| Compound | Space group | Method | Volume [Å³ per atom] |
|---|---|---|---|
| Ba<sub>3</sub>SrHf<sub>2</sub>Re<sub>2</sub>O<sub>12</sub> | #224 | r2SCAN | 14 |
| HfTi<sub>2</sub>O<sub>5</sub> | #194 | r2SCAN+U | 12 |
| Ti<sub>4</sub>VMoC<sub>3</sub>N<sub>3</sub> | #160 | r2SCAN | 10 |
| GaCl<sub>2</sub>F | #71 | r2SCAN+rVV10 | 19 |
| BaNi<sub>9</sub> | #147 | r2SCAN | 15 |
| Ag<sub>2</sub>Ir<sub>2</sub>O<sub>5</sub> | #8 | r2SCAN | 12 |
| La<sub>2</sub>SnO<sub>5</sub> | #2 | r2SCAN+rVV10 | 14 |
| LiCuMgCrO<sub>4</sub> | #10 | r2SCAN+U | 9 |